DFT-PBEsol predicts that Ir self-diffusion along the coincidence interface of Ir(111) with Ti-terminated TiN(111) (matched at 16:13 surface cells, rotated by 13.9°, TiN strained by 0.8% and 0.8%) (remark: the same calculation in r2SCAN missed its lab check; an idealized interface) has a SIA formation energy of Ir of 4.68 eV.